Computed values

According to r²SCAN, TiIrZn2 (P21/m) has a density of states at the Fermi level with spin-orbit coupling of 0.38 per eV per atom and a binding energy per atom relative to free atoms (SOC included) of 3.99 eV/atom.

According to r²SCAN, tetragonal ScTiCu4 intermetallic (P4/mmm) has an average QTAIM charge of Sc of 1.51 e, an average QTAIM charge of Ti of 1.35 e and an average QTAIM charge of Cu of -0.71 e.